Simulation summary

Within LDA, GeMnO3 [#61] is found to have a longitudinal acoustic velocity (vL) of 5.75 km/s, a shear wave velocity of 2.81 km/s and a θ_Debye of 414 K. When it is measured, the Debye temperature is 230 K (orthopyroxene (enstatite type), calorimetric, from heat capacity between 15.6 and 29 K). When GeMnO3 (ilmenite structure, R-3) is measured, the longitudinal speed of sound is 6.96 km/s (polycrystal) and the transverse speed of sound is 3.61 km/s (polycrystal).